Calculated properties

crystal; space group; system; functional; remark; result
Sr2Al6O11; Pnnm; vacancy on the oxygen sublattice (VO), site 8h at 0.15 0.95 0.16, in the growth that favours it most; r2SCAN with HSE06 band edges; further charges may be stable; "charge-state +2 formation energy (E_F at the VB maximum) -5.54 eV; charge-state +1 formation energy (E_F at the VB maximum) -2.40 eV; charge-state 0 formation energy (E_F at the VB maximum) 1.31 eV"
InGeTe3; R-3; nitrogen replacing tellurium (NTe), in the growth that favours it most; r2SCAN+rVV10 with HSE06 band edges; further charges may be stable; "charge-state +1 formation energy (E_F at the VB maximum) 3.50 eV; charge-state -1 formation energy (E_F at the VB maximum) 3.69 eV"
2H-molybdenum(IV) selenide; -; bromine replacing selenium (BrSe), in the growth that favours it most; r2SCAN+rVV10 with HSE06 band edges; The perfect crystal gains by a distortion that a defect or a carrier set off in another calculation, so it is probably unstable at 0 K, and these numbers are for the undistorted form; "charge-state +1 formation energy (E_F at the VB maximum) 0.47 eV; charge-state 0 formation energy (E_F at the VB maximum) 1.43 eV; charge-state -1 formation energy (E_F at the VB maximum) 2.80 eV"
Cs2GeCl6; Fm-3m; S on Cl's site, in the growth that favours it most; r2SCAN+rVV10 with HSE06 band edges; -; "charge-state +3 formation energy (E_F at the VB maximum) -2.25 eV; charge-state +2 formation energy (E_F at the VB maximum) -1.10 eV; charge-state +1 formation energy (E_F at the VB maximum) -0.32 eV; charge-state 0 formation energy (E_F at the VB maximum) 1.45 eV; charge-state -1 formation energy (E_F at the VB maximum) 4.13 eV"